SevenNet-0 (machine-learned potential) run on Pb4C3Ge [P-4m2], -2% biaxial strain in the (001) plane (remark: doubtful: it relaxed to a cell whose proportions differ from the given one's by over 8%) finished: energy relative to the unstrained cell = 3.416 meV/atom, mean in-plane stress, positive in tension = -1.235 GPa